Relaxed structures from a DFT study of the gas-phase ligand exchange MoH(O)2Br + SiH4 → MoH2(O)2 + SiH3Br

They can include metastable forms and fragments. Learned potentials proposed many of the starting structures.

The products' complex (1 Br, 5 H, 1 Mo, 2 O and 1 Si atoms, singlet), relaxed in ωB97X-D3(BJ):
10
pbc="F F F"
Mo -0.786 -0.159 1.621
Br 0.027 1.566 -0.358
H -1.122 1.482 1.966
O -2.305 -0.854 1.661
O 0.145 -0.61 2.934
Si 0.897 0.088 -1.833
H -0.196 -0.82 -2.223
H 2.018 -0.584 -1.152
H -0.033 -1.031 0.349
H 1.356 0.921 -2.966
